DFT results

Formula, Symmetry, Case, Functional, Remark, Result
Ga4P3As, Pm, "neutral As interstitial, 32-atom cell", r²SCAN, -, computed energy gap between occupied and unoccupied states 0.071 eV
In3Al3P5As, P1, "neutral P vacancy (site 4 of 5), 24-atom cell, from the pure elements", MS-B86bl, doubtful: it includes the strain energy of another functional's geometry, formation energy 3.19 eV
tetragonal TaMnIrRh, I4̄m2, "Co-for-Mn substitution (Co_Mn), on 1 of 8 sublattice sites", GGA-PBEsol, -, DOS near E_F (about ±0.4 eV) 0.850 states/eV per atom; spin polarisation of the electronic states near the Fermi level 2.42 %; total magnetic moment per cell 0.914 μB; maximum local spin moment 3.179 μB
tetragonal Ba₂Pt₃AuGa₄, P4̄m2, "Al-for-Pt substitution (Al_Pt) (4-fold site), on 1 of 12 sublattice sites", HSE06, doubtful, substitution energy E_sub 1.03 eV